{"formula": "Mg2ZrRh", "sg": "P4mm", "xc": "PBEsol", "remark": "without LO-TO splitting", "highest-frequency Γ mode without LO–TO splitting [cm⁻¹]": 270}
{"formula": "orthorhombic InKS(001) slab", "sg": "Cmcm", "case": "12.0 Å film", "xc": "HSE06", "calculated E_gap [eV]": 1.26}
{"formula": "monoclinic MoHgO₄", "sg": "C2/c", "case": "neutral mercury vacancy, 24-atom cell", "xc": "r²SCAN", "remark": "doubtful: the moment doesn't fit the electron count, so bands are partly filled on this k-mesh", "total spin magnetic moment of the cell [μ_B]": 1.287, "maximum site-projected spin moment [μ_B]": 0.480}
{"formula": "orthorhombic ordered Hf₀.₅Zr₀.₅InN₂", "sg": "Imma", "xc": "PBEsol", "atomic volume [Å³ per atom]": 12.2}
{"formula": "hexagonal Al₆Pd₄Ca", "sg": "P6̄m2", "case": "platinum incorporated on the palladium sublattice (9-fold site), 1 in 12", "xc": "mBEEF", "remark": "doubtful: it includes the strain energy of another functional's geometry", "energy of substitution [eV]": -0.81}
{"formula": "tetragonal Pt₂YMg₄", "sg": "P4₂/mnm", "xc": "r²SCAN+SOC", "electronic DOS in a window of about ±0.4 eV centered on the Fermi energy [states/eV per atom]": 0.492}
{"formula": "monoclinic Zn₂Ni₆Pt", "sg": "C2/m", "xc": "MACE-MPA-0 (machine-learned potential)", "Voigt–Reuss–Hill shear modulus [GPa]": 67.32, "Hill Young's modulus EH [GPa]": 179.2, "νH": 0.331, "longitudinal acoustic velocity (polycrystalline average) [km s⁻¹]": 5.061, "shear sound speed (polycrystalline) [km s⁻¹]": 2.544, "Debye temperature from elastic constants [K]": 370.7}
{"formula": "cubic HgPd(001) slab", "sg": "P2₁3", "case": "5.2 Å film", "xc": "HSEsol+SOC", "remark": "doubtful: it includes the strain energy of another functional's geometry", "γ_surf [J/m²]": 0.92}
{"formula": "tetragonal Al₅NiCoRu₃", "sg": "P4mm", "case": "neutral ruthenium vacancy (next to 8 Al, 1 Co and 5 Ru), 40-atom cell", "xc": "PBEsol", "electronic DOS in a window of about ±0.4 eV centered on the Fermi energy [states/eV per atom]": 0.544}
{"formula": "LaNiO6At", "sg": "P312", "case": "Zr substituting for La, 1 in 6", "xc": "LDA", "remark": "doubtful: the moment doesn't fit the electron count, so bands are partly filled on this k-mesh", "total spin magnetic moment of the cell [μ_B]": 0.882, "maximum site-projected spin moment [μ_B]": 0.097}
{"formula": "monoclinic PdP₂S₆", "sg": "C2", "case": "two-dimensional crystal, 2 layers", "xc": "rVV10", "conduction band minimum below the vacuum level [eV]": 5.67}
{"formula": "tetragonal PbNb₈", "sg": "I4/mmm", "xc": "OFR2", "electronic DOS in a window of about ±0.4 eV centered on the Fermi energy [states/eV per atom]": 1.065}